Computed values

Zr3Hf2NbN6 (P3m1), on the lattice of Zr3Ti2NbN6 | r²SCAN+SOC | calculated electronic band gap 0.00 eV